Computed values

Formula & Space group & Case & Theory & Remark & Surface energy [J/m²] \\
\hline
Nb2SbO6F & Imma & (110) surface & r2SCAN & - & 0.21 \\
In₂Te₂S(100) surface & Imm2, #44 & - & r2SCAN+rVV10 & - & 0.45 \\
Ga₄CdAs₄Se(112̄3) surface & R3m, #160 & - & r2SCAN+rVV10 & may be polar & 0.90 \\
Hf₂Mo₂C₃ (hafnium molybdenum carbide) & R3̄m, #166 & (101̄7) face & r2SCAN & - & 1.68 \\
Cu₃AsS₄(331) surface & P4̄3m, #215 & - & r2SCAN & - & 0.33 \\
Ta₂Fe₃Ge (tantalum iron germanide) & P6₃/mmc, #194 & (213̄0) face & r2SCAN & - & 2.55 \\
sodium bismuth sulfide(101̄7) surface & R3̄m, #166 & - & r2SCAN+rVV10 & - & 0.50 \\
chalcopyrite MgSnAs2 & I-42d & (211) surface & r2SCAN+rVV10 & - & 0.84 \\
intermetallic Ti₃Sn(111) surface & Pm3̄n, #223 & - & r2SCAN & - & 1.84 \\
BaNi₂F₆ (barium nickel fluoride) & Pnma, #62 & (100) face & r2SCAN+U & - & 0.70 \\
DyAsTe(112) surface & Pnma, #62 & - & r2SCAN+rVV10 & - & 0.97 \\
intermetallic PaPt₂Al(210) surface & Fm3̄m, #225 & - & r2SCAN & perhaps lowered by a distortion & 1.05 \\